Computed values

Calculations on Hf on Sr's site in perovskite SrHfS3 [Pnma] with hybrid DFT (HSE06) (remark: further charges may be stable) yield a (2+/+) defect level below the bottom of the conduction band of 0.02 eV, a (+/0) defect level above the top of the valence band of 2.32 eV and a (+/0) defect level below the bottom of the conduction band of 0.00 eV.
With hybrid DFT (HSE06), we obtain for the (100) surface of Zn4OS3 [P-43m] (ending in half a plane of Zn over 2 S, from the bulk band edges) a conduction band minimum below the vacuum level of 3.90 eV.
With r2SCAN with HSE06 band edges, we obtain for fluorine on the oxygen site in Na3SbO3 [I-43m, cubic] a full width at half maximum of the emission band at room temperature for electron capture at charge +1 of 0.61 eV.
With DD-RSH-CAM, we obtain for a native silver interstitial in Ag3TaS4 [P-43m, cubic] a (+/0) defect level above the top of the valence band of 2.71 eV, a (+/0) defect level below the bottom of the conduction band of 1.01 eV, a (0/-) defect level above the top of the valence band of 3.37 eV and a (0/-) defect level below the bottom of the conduction band of 0.35 eV.
Calculations on a thallium vacancy in TlCd(NO2)3 [R3, rhombohedral] with r2SCAN with HSE06 band edges (remark: further charges may be stable) yield a (0/-) defect level above the top of the valence band of 1.09 eV and a (0/-) defect level below the bottom of the conduction band of 2.77 eV.
Calculations on LaYSe3(001) [Pnma, orthorhombic] (top layer Y, then Se, from the bulk band edges) with hybrid DFT (HSE06) yield an ionization potential of 5.03 eV.
Calculations on the (001) surface of α-Zr2O(PO4)2 [C2/m] (ending in ZrO3 over OP, from the bulk band edges) with DFT (r2SCAN) yield a conduction band minimum below the vacuum level of 1.84 eV.
Calculations on CsMnF4(001) [P4/n, tetragonal] (top layer half a layer of Cs, then Cs, from the bulk band edges) with r2SCAN+U yield an ionization potential of 4.87 eV.
With DFT (r2SCAN), we obtain for KPO2F2(210) [Pnma, orthorhombic] (top layer F, then OF) an offset of occupied surface levels above the VB edge of 0.18 eV and an isotropic part of the surface stress tensor (positive for tension) of 0.2 N/m.
Calculations on the (10-10) surface of NbFe6Ge6 [P6/mmm] (ending in NbFe2Ge2 over 2 Ge and, on the other side, ending in 2 Ge over 4 Fe) with DFT (r2SCAN) yield a surface energy averaged over both terminations of 1.47 J/m^2 and a mean direction-averaged surface stress (tensile positive) of 1.6 N/m.
Calculations on the (110) surface of GaTaF6 [Fm-3m] (ending in 2 F over GaTaF2, from the bulk band edges) with DFT (r2SCAN) yield an ionization potential of 8.10 eV.
Calculations on a sulfur vacancy in WMo3S8 [P-6m2, hexagonal] (site 2h at 1/3 2/3 0.44, in the growth that favours it most) with r2SCAN+rVV10 with HSE06 band edges yield a defect formation energy at mid-gap of 1.77 eV.
With r2SCAN with HSE06 band edges, we obtain for an interstitial hydrogen atom in La2MoO6 [I41/acd, tetragonal] a no. of unpaired electrons for defect charge +1 of 0.00, a no. of unpaired electrons for defect charge 0 of 1 and a no. of unpaired electrons for defect charge -1 of 0.00.
Calculations on chlorine on the sulfur site in spinel Y2MgS4 with hybrid DFT (HSE06) (remark: further charges may be stable) yield a (+/0) defect level above the top of the valence band of 2.74 eV and a (+/0) defect level below the bottom of the conduction band of 0.04 eV.
Calculations on BaBi2Se4(130) [Cmcm, orthorhombic] (top layer BaSe, then 2 Se, from the bulk band edges) with hybrid DFT (HSE06) yield a conduction band minimum below the vacuum level of 3.79 eV.
With DFT (r2SCAN), we obtain for PrRe4Si2(010) [Cmmm, orthorhombic] (top layer Si, then 2 Re) a work function φ of 4.80 eV.
With DFT (r2SCAN), we obtain for Ga on Al's site next to interstitial O in alpha-Al2O3 [R-3c] (remark: some electrons of Ga_Al–O_i(-4) may be the host's own; Ga_Al–O_i(-4) may not be converged) a metastable (3-/4-) defect level above the top of the valence band of 6.37 eV.
With DFT (r2SCAN), we obtain for Fe6Ge2B(10-10) [P-62m, hexagonal] (top layer Fe, then Ge) a specific surface energy of 1.62 J/m^2.
With r2SCAN with HSE06 band edges, we obtain for As on Si's site in 8H-SiC [P63mc] (site 2b at 1/3 2/3 0.38, in the growth that favours it most) (remark: further charges may be stable) a formation energy at the VBM for charge state +1 of 0.07 eV and a formation energy at the VBM for charge state 0 of 2.68 eV.
Calculations on C on Sb's site in InAlSb2 [R3m] (site 3a at 0 0 0.62, in the growth that favours it most) with r2SCAN+rVV10 with HSE06 band edges yield a defect formation energy at mid-gap of 1.96 eV.
Calculations on lithium on the magnesium site in MgCd4S5 [I-4, tetragonal] with DD-RSH-CAM yield a (+/-) defect level above the top of the valence band of 1.02 eV and a (+/-) defect level below the bottom of the conduction band of 2.24 eV.
With hybrid DFT (HSE06), we obtain for the (10-1) surface of Au3F8 [P21/c] (ending in F over AuF2, F and Au, from the bulk band edges) an ionization potential of 9.35 eV.
With PBE0, we obtain for C on O's site next to Mg on In's site in bixbyite In2O3 [Ia-3] (remark: C_O–Mg_In(+3) has rearranged away from the named sites) a metastable (4+/3+) defect level above the top of the valence band of 1.96 eV.
Calculations on Rb vacancy in Rb2Pt3S4 [Fmmm] with r2SCAN+rVV10 with HSE06 band edges (remark: further charges may be stable) yield a (0/-) defect level above the top of the valence band of 0.45 eV and a (0/-) defect level below the bottom of the conduction band of 1.91 eV.